BaNbCN [P4/nmm, no. 129]
functional: r2SCAN
volume: 17.5 Å³ per atom

Ca2HgPb2SnAs2Se2 [R-3m, no. 166]
functional: r²SCAN+rVV10
volume: 28.1 Å³ per atom

Cs2SnTeS4 [I4/mcm, no. 140]
functional: r²SCAN+rVV10
bulk modulus: 25 GPa

HfZrN2IBr [P2, no. 3]
functional: r2SCAN
shear modulus: 21 GPa
Young's modulus: 50 GPa

BaTh(BO3)2 [R-3, no. 148]
functional: r2SCAN
bulk modulus: 86 GPa

Mg9In2O12 [P-3m1, no. 164]
functional: r2SCAN
bulk modulus: 158 GPa

KTiW3Si8N16 [P-6m2]
functional: r2SCAN
net magnetic moment: 0.00 μB per atom

Mg4VO5 [I4/m, no. 87]
functional: HSE06
calculated band gap: 3.25 eV